Simulation summary

At the RPBE//rev-vdW-DF2 level, CH3CHOH on MeCp-covered Ir(111) (MeCp coverage 1.9 nm⁻²) (1.61 nm² cell) (remark: the same calculation in rev-vdW-DF2 missed its lab check on clean surfaces; the clean surface's cell may differ in width) shows an E_ads − E_ads(clean surface), positive if weaker of 0.30 eV.
According to RPBE//rev-vdW-DF2, HI on Ru(0001) in the presence of preadsorbed EtCp (1.9 ligands/nm²) (1.59 nm² cell) (remark: the same calculation in rev-vdW-DF2 missed its lab check on clean surfaces; an adsorbed state may be short-lived; the clean surface's cell may differ in width) has an E_ads − E_ads(clean surface), positive if weaker of 0.32 eV.